{"compound": "a Si dangling bond (backed by three O) near the interface of SiO2 on the polar faces of 4H-SiC", "system": "4.6 Å into the amorphous SiO2 from interface 1, the Si face, (0001), of 4H-SiC against SiO2", "method": "TASK", "remark": "one site in one model; one charge is only metastable; the same calculation in HSE06 missed its lab check", "position of the 0/-1 charge transition level relative to the valence-band maximum of 4H-SiC [eV]": 3.08}